When Na$_2$LiTl$_2$ (I4/mmm, No. 139) is calculated with r2SCAN, the formation energy per atom is -0.2 eV/atom.